Calculated properties

(100)-oriented monoclinic GaAlO3 surface (C2/m), 11.8 Å film / rSCAN / ionization potential 7.56 eV
monoclinic HfSSe (P2_1/m), 2D sheet, 3 layers / PBE+D3(BJ) / ionization potential 5.74 eV
Al3P2As (Imm2), (010) surface, 17.6 Å film / PW91 / ionization potential 5.54 eV
monoclinic CdGeI4 (Pm), 2D sheet, 3 layers / PBE+D3(BJ) / ionization potential 5.82 eV
rhombohedral Zn2PBr (R3m), 2D sheet, 1 layer / revPBE+D3(BJ) (remark: doubtful) / ionization potential 4.06 eV
SnSSe, sheet / DFT (r2SCAN) (remark: doubtful) / ionization potential 6.71 eV
GaSe, neutral Se vacancy in a sheet, 32-atom cell / DFT (LDA) / ionization potential 5.49 eV
(11-20)-oriented trigonal InGaAlAs3 surface (P3m1), 8.2 Å film / PBE+D3(BJ) / ionization potential 5.08 eV
rhombohedral SnZnTe2 (R3m), 2D sheet, 2 layers / rev-vdW-DF2 (remark: doubtful) / ionization potential 4.32 eV
(11-20)-oriented trigonal ordered Ga0.5Al0.5N surface (P3m1), 7.9 Å film / RPBE / ionization potential 5.54 eV
HfSnO4 (Cmmm), (010) surface, 13.6 Å film / DFT (LDA) / ionization potential 7.65 eV
(100)-oriented monoclinic InGaO3 surface, 19.1 Å film / DFT (PBEsol) / ionization potential 6.69 eV
(11-20)-oriented trigonal ordered HgS0.5Se0.5 surface (P3m1), 8.5 Å film / DFT (PBEsol) / ionization potential 5.57 eV
monoclinic ordered Cd0.5Mg0.5Cl2 (C2/m), 2D sheet, 1 layer / PBEsol+D3(BJ) / ionization potential 8.00 eV
hafnium pentatelluride, 2D sheet / hybrid DFT (HSE06) (remark: doubtful: the k-points may have missed a band edge, or a crossing of bands) / ionization potential 4.54 eV
(0001)-oriented beta-germanium(IV) nitride surface (P6_3/m), 7.7 Å film / HSE06@PBE / ionization potential 6.80 eV
beta-GaS (P63/mmc), sheet, 2 layers / revPBE+D3 / ionization potential 5.75 eV [experiment: GaS (P63/mmc): ionisation energy = 6.5 eV]
(110)-oriented rock salt yttrium mononitride surface, 10.4 Å film / DFT (PBEsol) / ionization potential 2.96 eV
(0001)-oriented α-quartz silicon dioxide surface, 16.4 Å film / DFT (PBEsol) / ionization potential 8.36 eV [experiment: SiO2 (amorphous): ionisation energy = 9.4 eV]
(010)-oriented orthorhombic ordered Sn0.25Si0.75 surface (Fmm2), 9.6 Å film, hydrogen-capped / DFT (PBE) / ionization potential 4.54 eV
(010)-oriented α-lead difluoride surface (Pnma), 7.7 Å film / DFT (PBEsol) / ionization potential 6.61 eV
cadmium selenide, (110)-oriented slab, about 9 Å thick / HSE06@PBE / ionization potential 6.25 eV
(11-20)-oriented trigonal SnSi5 surface (P3m1), 4.0 Å film, hydrogen-capped / HSEsol / ionization potential 5.54 eV
rhombohedral BiSbSeTe2 (R3m), 2D sheet, 2 layers / r2SCAN+D3(BJ) (remark: doubtful) / ionization potential 4.96 eV
PtTeS, sheet / HSE06@PBE / ionization potential 5.06 eV
Bi2Te2S (R-3m), sheet, 2 layers / HSE06@PBE / ionization potential 5.23 eV
(11-20)-oriented rhombohedral NaLaOSe surface (R3m), 8.0 Å film / DFT (PBE) / ionization potential 4.63 eV
CuH (P63mc), (10-10) surface, 7.3 Å film / DFT (PBE) / ionization potential 4.43 eV
CuPt-ordered InAlP2 (R3m), (11-20) surface, 8.1 Å film / LAK / ionization potential 5.92 eV
diaspore (HAlO2) (Pnma), (110) surface, 4.1 Å film / PBE+D4 / ionization potential 6.56 eV
Sc3Ga2N5 (I4/mmm), (110) surface, 8.8 Å film / DFT (PBEsol) / ionization potential 3.95 eV
GaAs (R-3m), (0001) surface, 6.7 Å film / PBEsol+D3 / ionization potential 4.56 eV [experiment: GaAs (F-43m): ionisation energy = 5.47 eV (vacuum-cleaved surface)]